Calculated properties

Pt3Hf on amorphous ZrO2 by r2SCAN with HSE06 band edges (remark: a learned potential made the glass; doubtful) => hole Schottky barrier 3.27 eV
P4/mmm TiAl(001) on I4/mmm SrO2(001) by r2SCAN+rVV10 with HSE06 band edges (remark: this method failed a lab check: a barrier's change between two metals on one substrate) => electron Schottky barrier 1.38 eV, hole Schottky barrier 3.33 eV
Hf(0001) on Hf-ended SrHfO3(101) (orthorhombic perovskite structure) by r2SCAN+rVV10 => interfacial distance 2.21 Å
LiCl(100) on HfO2(010) (Pbca) by r2SCAN+rVV10 with HSE06 band edges => valence band offset E_v(LiCl) − E_v(HfO2) -0.683 eV, conduction band offset E_c(LiCl) − E_c(HfO2) 1.20 eV
cubic CdS(110)/tetragonal GeO2(110) interface by r2SCAN+rVV10 => work per unit area to separate the interface into two free surfaces 0.406 J m⁻², shortest film–substrate distance 2.35 Å, potential step due to the interface dipole -0.410 eV
SrS(100) on FeAs2(010), fit 2 by r2SCAN+rVV10 with HSE06 band edges => valence band offset E_v(SrS) − E_v(FeAs2) -0.123 eV, conduction band offset E_c(SrS) − E_c(FeAs2) 1.97 eV
Pd2B(010)/SnO2(100) interface by r2SCAN+rVV10 (remark: this method failed a lab check: work of separation) => work per unit area to separate the interface into two free surfaces 2.73 J m⁻²
tetragonal PbTiO3(100) on WS2(0001) by r2SCAN+rVV10 with HSE06 band edges => valence band offset E_v(PbTiO3) − E_v(WS2) -0.455 eV, conduction band offset E_c(PbTiO3) − E_c(WS2) 0.898 eV